Formula, Symmetry, Case, Functional, Remark, Result
alpha-aluminum oxide, "R-3c, No. 167", "defect pair of germanium replacing aluminum and fluorine replacing oxygen, q = +1, S = 1/2, approximately C1 symmetry", HSE06, this charge is never the stable one, spin population summed over all Al atoms 0.01 electrons; spin population summed over all F atoms 0.09 electrons; spin population summed over all Ge atoms 0.45 electrons; spin population summed over all O atoms 0.45 electrons
gas-phase dipolar dissociation e⁻ + CoBr(CO)3 → CoBr(CO)2⁻ + CO⁺ + e⁻, -, -, CCSD(T)//ωB97X-D3(BJ), not checked against measurements; some of this molecule's thresholds have a large triples correction; a ground state's spin is unsure, 0 K thermochemical limit for the reaction 12.99 eV
CH3C(CH2)NH2 adsorbed on Pt(111), -, -, rev-vdW-DF2, -, "adsorption zero-point energy difference, adsorbed minus free state 0.08 eV; total net Bader charge summed over the adsorbate atoms 0.19 e; adsorption-induced work function shift Δφ for a surface area of 1.29 nm² per adsorbate -1.12 eV; highest harmonic vibrational frequency of the adsorbate 3378 cm^-1"
self-trapped holes (a peroxide at charge +2) in amorphous InGaZnO4 of low density (5.53 g/cm³), -, "on atoms up to a few Å from an O site at the VB top, whose original bonds measured 1.95 Å to Ga and 1.97, 2.04 and 2.08 Å to Zn", HISS, "a learned potential made the glass; not checked against measurements, and a related check on crystals missed; a single hole may be bound too weakly; one site in one model; includes a lasting rearrangement of the glass; a lower form of another sort isn't counted", effective U of the defect -1.95 eV